Calculated properties

Compound & Case & Theory & Remark & Share of the assigned vibration in the band [%] \\
\hline
amorphous SiO2 with 4.1 OH per nm² & band of the wag of CH2 bonded to C and N (mixed with the umbrella of CH3 bonded to C; twist of CH2 bonded to C and N; one mode per cell) at the reacting site after the step O-H* + (O)2Hf(NEtMe)2* → (O)3Hf(NEtMe)* + HNEtMe (earlier: Hf(NEtMe)4 binds at O-H and loses NEtMe as HNEtMe, then the grafted group loses NEtMe as HNEtMe to another O-H), 1.5 nm² cell & r2SCAN+rVV10 & one small patch, and a learned potential made the glass; the product may have lower forms & 44 \\